First-principles data

crystal & space group & case & observed & method & calculated bandgap energy [eV] \\
\hline
wurtzite AlAs & P63mc & (10-10) surface, 6.9 Å film & bulk AlAs (F-43m): band gap 2.16 eV (298 K) & revPBE & 1.65 \\
CuAsS & - & slab model of the (001) surface, around 11 angstroms thick, outermost arsenic swapped out for silver & - & r²SCAN & 0.00 \\
PdNa$_2$H$_4$ & I4/mmm, No. 139 & - & - & WC & 2.18 \\
Cr$_2$Nb & P6$_3$/mmc, No. 194 & - & - & optB88-vdW & 0.00 \\
GeBi$_2$Te$_4$ & R3m, No. 160 & 2D sheet, 2-layer stack & bulk GeBi2Te4 (R-3m): band gap 0.2 eV (0 K) & rev-vdW-DF2 & 0.00 \\
BaTa2O6 & Pbam & (100) surface, 12.2 Å film & bulk BaTa2O6 (orthorhombic): band gap 4.1 eV & PBEsol & 2.66 \\
Ge$_2$SeTe & Cm, No. 8 & (010) face, t$_{film}$ = 10.1 Å & - & PBEsol & 0.47 \\
Zr$_2$SrBaO$_6$ & Amm2, No. 38 & - & - & HSE06 & 4.83 \\